r2SCAN with semicore states predicts that an O atom (bonded to 3 Ga at 1.85 to 2.06 Å) in amorphous In-Ga mixed oxide with a molar In-to-Ga ratio of 1:5 (no defects, quench #6) (remark: such values missed their lab check; a learned potential made the glass) has an oxygen-17 quadrupolar coupling C_Q of 5.06 MHz. HSE06 on r2SCAN geometries predicts that an O atom (neighbours Zn at 1.90 Å (which has 4 O), Zn at 1.93 Å (4 O), Zn at 1.97 Å (3 O), Zn at 1.98 Å (4 O); 2.95 Å from the defect) at interstitial H (charge -1; as H on metal; nearest metals Zn at 1.6 Å, Zn at 1.8 Å, Zn at 2.9 Å, In at 2.9 Å and In at 3.1 Å) in amorphous In-Zn oxide (In:Zn = 2:1) (remark: such values missed their lab check; a learned potential made the glass; usually not the lowest form at this charge) has an oxygen-17 quadrupolar coupling C_Q of 1.21 MHz and a quadrupolar asymmetry of 0.43. HSE06 on r2SCAN geometries gives an O atom (bonded to 2 In and 2 Zn; 3.07 Å from the defect) at an O vacancy holding two H (charge +2; as one H on metal and a hydroxyl; the missing O was bonded to 1 Ga and 3 Zn; nearest metals Zn at 1.9 Å, Zn at 2.0 Å, Zn at 2.3 Å, Ga at 3.1 Å and Zn at 3.4 Å) in amorphous indium gallium zinc oxide with an atomic ratio of In:Ga:Zn = 2:1:3 (remark: such values missed their lab check; a learned potential made the glass) an oxygen-17 quadrupolar coupling C_Q of 3.02 MHz. LAK on r2SCAN geometries predicts that an O atom (bonded to 1 Ga and 2 Zn; 3.47 Å from the defect) at an O vacancy (charge 0; the missing O was bonded to 4 Zn; nearest metals Zn at 1.8 Å, Zn at 1.8 Å, Zn at 1.9 Å, Zn at 3.0 Å and Ga at 3.3 Å) in amorphous Ga-Zn mixed oxide with a molar Ga-to-Zn ratio of 1:1 (remark: such values missed their lab check; a learned potential made the glass) has an oxygen-17 quadrupolar coupling C_Q of 3.44 MHz. r2SCAN meta-GGA predicts that an O atom (bonded to 3 Ga; 3.32 Å from the defect) at an O vacancy (charge 0; the missing O was bonded to 3 Ga; nearest metals Ga at 1.5 Å, Ga at 1.5 Å, Ga at 2.0 Å, Ga at 3.2 Å and Zn at 3.3 Å) in amorphous Ga-Zn mixed oxide with a molar Ga-to-Zn ratio of 5:1 (remark: such values missed their lab check; a learned potential made the glass) has an oxygen-17 quadrupolar coupling C_Q of 6.31 MHz and a quadrupolar asymmetry of 0.32. r2SCAN meta-GGA predicts that an O atom (bonded to 3 In and 1 Zn; 2.80 Å from the defect) at an O vacancy with one H 2.1 Å away (charge -1; as H on metal; the missing O was bonded to 3 In; the metals nearest to the vacant site are In at 1.8 Å, In at 2.1 Å, In at 2.5 Å, In at 3.7 Å and In at 3.7 Å) in amorphous indium gallium zinc oxide with an atomic ratio of In:Ga:Zn = 3:1:2 (remark: such values missed their lab check; a learned potential made the glass; the structure isn't a minimum in HSE06; it may ionize in a larger cell; metals trap two of the electrons, and in HSE06 such forms are almost never as stable as charge +1) has an oxygen-17 quadrupolar coupling C_Q of -1.96 MHz and a quadrupolar asymmetry of 0.66. LAK on r2SCAN geometries predicts that an O atom (neighbours In at 2.03 Å (which has 4 O), Zn at 2.05 Å (5 O), In at 2.09 Å (4 O); 2.8 Å from the defect) at an O vacancy holding one H (charge +1; as H on metal; the missing O was bonded to 4 In; nearest metals In at 2.1 Å, In at 2.3 Å, In at 2.5 Å, In at 2.6 Å and Ga at 3.3 Å) in amorphous indium gallium zinc oxide with an atomic ratio of In:Ga:Zn = 4:1:1 (remark: such values missed their lab check; a learned potential made the glass) has an oxygen-17 quadrupolar coupling C_Q of 5.55 MHz and a quadrupolar asymmetry of 0.46. r2SCAN with semicore states gives an O atom (bonded to 1 In and 3 Zn at 1.94 to 2.12 Å) in amorphous In-Zn mixed oxide with a molar In-to-Zn ratio of 1:5 (no defects, quench #6) (remark: such values missed their lab check; a learned potential made the glass) an oxygen-17 quadrupolar coupling C_Q of 2.14 MHz. HSE06 on r2SCAN geometries predicts that an O atom (bonded to 1 In and 2 Ga; 3.64 Å from the defect) at interstitial H (charge -1; as H on metal; nearest metals In at 1.8 Å, In at 2.0 Å, Ga at 2.4 Å, Ga at 3.3 Å and Ga at 3.6 Å) in amorphous In-Ga mixed oxide with a molar In-to-Ga ratio of 2:1 (remark: such values missed their lab check; a learned potential made the glass; usually not the lowest form at this charge) has an oxygen-17 quadrupolar coupling C_Q of 2.97 MHz. r2SCAN with semicore states predicts that an O atom (bonded to 2 In and 1 Ga at 1.82 to 2.20 Å) in amorphous indium gallium zinc oxide with an atomic ratio of In:Ga:Zn = 3:1:1 (no defects, quench #6) (remark: such values missed their lab check; a learned potential made the glass) has an oxygen-17 quadrupolar coupling C_Q of 4.79 MHz. HSE06 on r2SCAN geometries predicts that an O atom (bonded to 2 In and 2 Ga; 3.87 Å from the defect) at an O vacancy holding two H (charge 0; as two H on metals; the missing O was bonded to 3 In and 1 Ga; nearest metals In at 1.9 Å, In at 2.1 Å, Ga at 2.4 Å, In at 2.5 Å and In at 3.9 Å) in amorphous In-Ga mixed oxide with a molar In-to-Ga ratio of 1:1 (remark: such values missed their lab check; a learned potential made the glass; the sign means little, as η is near 1) has an oxygen-17 quadrupolar coupling C_Q of -2.41 MHz. r2SCAN meta-GGA gives an O atom (bonded to 2 In and 1 Ga; 1.99 Å from the defect) at interstitial H (charge -1; as a hydroxyl; nearest metals Ga at 2.3 Å, In at 2.6 Å, In at 2.8 Å, Ga at 3.0 Å and In at 3.3 Å) in amorphous In-Ga oxide (In:Ga = 3:1) (remark: such values missed their lab check; a learned potential made the glass; the structure isn't a minimum in HSE06; it may ionize in a larger cell; metals trap two of the electrons, and in HSE06 such forms are almost never as stable as charge +1; includes a lasting rearrangement of the glass) an oxygen-17 quadrupolar coupling C_Q of 5.59 MHz and a quadrupolar asymmetry of 0.55.